{"compound": "BiSeBr", "space_group": "P63mc", "system": "sheet, 1 layer", "method": "MS2", "remark": "doubtful", "ionization energy [eV]": 6.64}
{"compound": "HfSn2SiO8", "space_group": "I-4m2", "system": "neutral missing hafnium atom, supercell size: 48 atoms", "method": "DFT (r2SCAN)", "net spin moment of the cell [μB]": 4, "largest spin moment on one atom [μB]": 0.431}
{"compound": "Zr3IrRhAuZn3", "space_group": "P3", "system": "neutral rhodium-on-zirconium antisite defect, 27-atom cell, chemical potentials of the pure elements", "method": "DFT (LDA)", "remark": "doubtful: it includes the strain energy of another functional's geometry", "formation energy [eV]": 2.02}
{"compound": "NaLiBe2P2", "space_group": "P-3m1", "method": "SCAN", "computed widest gap near the Fermi level [eV]": 1.867, "computed gap between filled and empty levels [eV]": 1.867}
{"compound": "NbAu2", "space_group": "P6/mmm", "system": "Ta substituting for Nb, 1 in 9", "method": "r2SCAN+SOC", "density of states within about 0.4 eV of the Fermi level [states/eV per atom]": 0.346}
{"compound": "LaRu2AlO6(1 1 0) slab", "space_group": "Pmn2_1", "system": "film thickness 8.9 Å", "method": "DFT-PBEsol", "density of states within about 0.2 eV of the Fermi level [states/eV per atom]": 0.497}
{"compound": "VSnSe4", "system": "sulfur substitutional on selenium (next to 2 Sn and 1 V) in a sheet, 6.25% S substitution", "method": "DFT (r2SCAN)", "work function [eV]": 5.95}
{"compound": "Ba4PoI4", "space_group": "C2/m", "method": "DFT (r2SCAN)", "density of states within about 0.4 eV of the Fermi level [states/eV per atom]": 0.459}